formula, case, method, "Z*(Ta), mean [e]", "Z*(Hf), mean [e]", "Z*(Ba), mean [e]", "Z*(O), mean [e]"
"barium and tantalum co-doped HfO2, monoclinic P21/c polymorph, 3.12% and 6.25% of cation sites respectively", "stress-free, Hf29Ta2BaO64 SQS supercell, one configuration", r2SCAN+rVV10, 6.16, 5.17, 2.89, -2.58